Simulation summary

Within RPBE on r²SCAN geometries, Mn migration by the vacancy mechanism in ZrSi2 (Cmcm) (on Zr's site, paired with a vacancy of Zr, axes c < a < b) (remark: not checked against measurements; activation energies built on it missed their lab check) is found to have an Em along [100] of 3.63 eV, an upper estimate of the hopping barrier for two-dimensional migration within the (010) plane of 3.78 eV, an upper bound on the migration barrier for three-dimensional diffusion of 4.98 eV and an E_saddle,max (solute hops) − E_min (solute–vacancy pair) of 2.14 eV.
Li migration by the vacancy mechanism in MoC (P-6m2) (on Mo's site, paired with a vacancy of Mo) was studied in r²SCAN (remark: not checked against measurements; activation energies built on it missed their lab check), where its barrier to migration parallel to the (001) plane equals 2.35 eV, its upper bound on the migration barrier for three-dimensional diffusion equals 3.31 eV and its E_saddle,max (solute hops) − E_min (solute–vacancy pair) equals 0.73 eV.